Measurements on AuMn (phase not stated) find an ordered moment of 4.6 μB (for Mn, neutron diffraction). AuMn (Pm-3m) was studied in DFT (PBE), where its electronic density of states near the Fermi level (within about 0.4 eV) equals 0.579 states/eV per atom, its max. atomic spin moment ms equals 3.792 μB and its largest normal-mode wavenumber at the simulation cell's Brillouin-zone center equals 188.1 cm^-1.
TiV2NbO8 (Pm) (-3% uniaxial strain along [001]) was studied in DFT (PBEsol), where its electronic density of states near the Fermi level (within about 0.4 eV) equals 0.333 states/eV per atom, its spin polarisation of the electronic states near the Fermi level equals 47.28 %, its max. atomic spin moment ms equals 0.912 μB, its ΔE vs. the undeformed cell equals 1.975 meV/atom and its σ_uniaxial (tensile > 0) equals -1.114 GPa.